Computed values

Formula	Space group	Case	Theory	Remark	Result
ordered Hf0.5Ti0.5S2	-	two-dimensional (2D) nanosheet, +2% biaxial strain in its plane	GGA-PBEsol	-	electron affinity χ 5.69 eV
TiSnS4	-	two-dimensional (2D) nanosheet, -1.5% biaxial strain in its plane	GGA-PBE	-	mean NN distance 2.474 Å; z_max − z_min of the atomic positions 2.949 Å; d_min(S–first shell) 2.445 Å; first-shell S bond distance (max.) 2.608 Å
cubic strontium dihydride (SrH2)	Fm-3m	-	PBE+SOC	-	calculated band gap Eg 0.85 eV
orthorhombic Fe8Co5Pd3	Cmm2	-	EAM (force field)	doubtful: it relaxed to a cell whose proportions differ from the given one's by over 8%; without LO-TO splitting	highest-frequency Γ mode without LO–TO splitting 314 cm-1
orthorhombic Ga3As2Sb	Imm2	-0.75% biaxial strain in the (001) plane	GGA-PBEsol	-	a 4.082 Å; b lattice parameter 12.23 Å; c-axis lattice parameter 5.845 Å; calculated density 5.470 g/cm³; mean NN distance 2.474 Å; d_min(Ga–first shell) 2.450 Å
monoclinic TaNbV2O10	Pm	-	GGA-PBE	-	me* 2.25 m₀
trigonal SnSi2Ge3	P3m1	at 2 GPa	GGA-PBEsol	-	atomic volume 22.9 Å3/atom
InSc5N6	P-6m2	-	MACE-MPA-0 (machine-learned potential)	without LO-TO splitting	highest-frequency Γ mode without LO–TO splitting 620 cm-1